Computed values

Q: What does r2SCAN meta-GGA give for an O atom (bonded to 1 In, 1 Ga and 2 Zn; 3.85 Å from the defect) at interstitial H (charge +1; as a hydroxyl; nearest metals Ga at 2.3 Å, Zn at 2.5 Å, Zn at 2.7 Å, In at 2.8 Å and In at 3.5 Å) in amorphous InGaZnO<sub>4</sub> quenched at 270 K/ps (remark: not checked against measurements; a learned potential made the glass; includes a lasting rearrangement of the glass; without the cell's charged background, about 0.2 eV higher per unit of positive charge; with the core hole its sign may differ)?
A: The initial-state O 1s binding-energy shift (relative to its element's mean in the defect-free film) is 0.35 eV and the initial-state O 1s binding-energy shift (relative to the same atom without the defect) is 0.09 eV.